gas-phase reaction Mo(MeCp)(CO)(NO) + Si(NH2)(OSiH3)3 → MoH(NHSi(OSiH3)3)(MeCp)(CO)(NO), second reactant: a molecular model of an amino group on oxide; surface modeled: silicon oxynitride / ωB97X-D3(BJ) / Hirshfeld atomic charge on molybdenum in reactant 1 0.43 e / r(H-N) for the reacting bond of reactant 2 1.01 Å / H–N Mayer bond order in the second reactant (reacting bond) 0.93